## alpha-quartz germanium oxide, interstitial cobalt (Co_{i}) diffusion, path: the lowest for long-range travel along one line, charge +2
DFT (PBEsol) results
remark: a rival form or path lies close; the supercell may bias an open shell's anisotropy; not checked against measurements
slope of the migration barrier with tensile biaxial strain in the (001) plane: -8 meV/%
slope of the migration barrier with tensile strain under uniaxial stress along [100] (minimum over orientations): -20 meV/%
slope of the migration barrier with tensile strain under uniaxial stress along [100] (maximum over orientations): 31 meV/%

## wurtzite ZnO (P63mc), Pt migration by the interstitial mechanism, path: the lowest for long-range travel within one plane, charge +1
r2SCAN meta-GGA results
remark: a rival form or path lies close; the supercell may bias an open shell's anisotropy; not checked against measurements
slope of the migration barrier with tensile biaxial strain in the (001) plane: -32 meV/%
slope of the migration barrier with tensile strain under uniaxial stress along [100] (minimum over orientations): -31 meV/%
slope of the migration barrier with tensile strain under uniaxial stress along [100] (maximum over orientations): 6 meV/%